DFT results

With HISS, we obtain for a silicon dangling bond back-bonded to three N atoms with an F atom added, near the interface of Si$_3$N$_4$ on the polar faces of GaN (5.1 Å into the amorphous Si3N4 from interface 2, the N face, (000-1), of GaN against Si3N4) (remark: one site in one model; the site was built around H, so may be tight; a lower structure may be missing; not checked against measurements) a binding energy (positive if bound) relative to a free F atom (charge 0 before and after) of 6.68 eV, a binding energy (positive if bound) relative to a free F atom (Fermi level at the VBM of GaN) of 4.75 eV, a binding energy (positive if bound) relative to a free F atom (Fermi level at mid-gap of GaN) of 6.68 eV and a binding energy (positive if bound) relative to a free F atom (Fermi level at the CBM of GaN) of 6.10 eV.